We ran r2SCAN+rVV10//rev-vdW-DF2 on the cleavage of CH3CH(CH3)OH* into CH3CH(CH3)O* and H* on the (0001) face of ruthenium predosed with 3.1 Me-amd per square nanometre (1.59 nm² cell, Me-amd: N,N'-dimethylacetamidinate) (remark: the same calculation in rev-vdW-DF2 missed its lab check on clean surfaces' barriers; it binds differently on the clean surface; the clean surface's cell may differ in width) and found that its TS energy shift, covered minus clean surface, gas-referenced is 0.48 eV.
When the reaction chd* → cyclo[CH2CHCHCHCHCH]* + H* on Mo(110) precovered with 2.3 (Cp) per nm² (1.75 nm² cell, chd: 1,3-cyclohexadiene) is calculated with r2SCAN+rVV10//rev-vdW-DF2 (remark: the same calculation in rev-vdW-DF2 missed its lab check on clean surfaces' barriers; the clean surface's cell may differ in width), the TS energy shift, covered minus clean surface, gas-referenced is 0.49 eV.
We ran RPBE//rev-vdW-DF2 on the reaction Ir(hfac)(CO)2* → Ir(CO)2* + hfac* on Ir(111) precovered with 11.2 Al per nm² (1.61 nm² cell, hfac: hexafluoroacetylacetonate) (remark: the surface itself rearranges; the search may have missed a lower arrangement of the layer; the saddle is mainly another motion than the bond's breaking; it binds differently on the clean surface; the clean surface's value is doubtful; further bonds break past the saddle) and found that its TS energy shift, covered minus clean surface, gas-referenced is -4.17 eV.